{"compound": "gaseous ZrBr", "system": "name: zirconium monobromide", "method": "ωB97M-V//ωB97X-D3(BJ)", "Zr 5s character of the excess-electron orbital in the relaxed anion [%]": 82, "excess-electron MO fraction outside the free atoms' occupied AO shells (optimized anion) [%]": 12, "rms radius of the anion orbital holding the extra electron after geometry relaxation [Å]": 2.6}
{"compound": "gaseous ZrI", "system": "name: zirconium monoiodide", "method": "ωB97M-V//ωB97X-D3(BJ)", "Zr 5s character of the excess-electron orbital in the relaxed anion [%]": 81, "Zr 4d character of the excess-electron orbital in the relaxed anion [%]": 5, "excess-electron MO fraction outside the free atoms' occupied AO shells (optimized anion) [%]": 11, "rms radius of the anion orbital holding the extra electron after geometry relaxation [Å]": 2.6}
{"compound": "gaseous ZrCl(OH)", "system": "name: chloro(hydroxo)zirconium", "method": "ωB97M-V//ωB97X-D3(BJ)", "Zr 5s character of the excess-electron orbital in the relaxed anion [%]": 68, "Zr 4d character of the excess-electron orbital in the relaxed anion [%]": 27, "excess-electron MO fraction outside the free atoms' occupied AO shells (optimized anion) [%]": 5, "rms radius of the anion orbital holding the extra electron after geometry relaxation [Å]": 2.4}
{"compound": "gaseous ZrCp(NH2)", "system": "name: amido(cyclopentadienyl)zirconium", "method": "ωB97M-V//ωB97X-D3(BJ)", "remark": "a ground state's spin is unsure", "Zr 5s character of the excess-electron orbital in the relaxed anion [%]": 54, "Zr 4d character of the excess-electron orbital in the relaxed anion [%]": 32, "excess-electron MO fraction outside the free atoms' occupied AO shells (optimized anion) [%]": 12, "rms radius of the anion orbital holding the extra electron after geometry relaxation [Å]": 2.7}
{"compound": "gaseous ZrMeCl", "system": "name: chloro(methyl)zirconium", "method": "ωB97M-V//ωB97X-D3(BJ)", "Zr 5s character of the excess-electron orbital in the relaxed anion [%]": 60, "Zr 4d character of the excess-electron orbital in the relaxed anion [%]": 31, "excess-electron MO fraction outside the free atoms' occupied AO shells (optimized anion) [%]": 7, "rms radius of the anion orbital holding the extra electron after geometry relaxation [Å]": 2.4}
{"compound": "gaseous ZrO(OH)", "system": "name: hydroxooxozirconium", "method": "ωB97M-V//ωB97X-D3(BJ)", "Zr 5s character of the excess-electron orbital in the relaxed anion [%]": 70, "Zr 4d character of the excess-electron orbital in the relaxed anion [%]": 16, "excess-electron MO fraction outside the free atoms' occupied AO shells (optimized anion) [%]": 12, "rms radius of the anion orbital holding the extra electron after geometry relaxation [Å]": 2.4}
{"compound": "gaseous Zr(OMe)2", "system": "name: dimethoxozirconium", "method": "ωB97M-V//ωB97X-D3(BJ)", "Zr 5s character of the excess-electron orbital in the relaxed anion [%]": 68, "Zr 4d character of the excess-electron orbital in the relaxed anion [%]": 23, "excess-electron MO fraction outside the free atoms' occupied AO shells (optimized anion) [%]": 7, "rms radius of the anion orbital holding the extra electron after geometry relaxation [Å]": 2.7}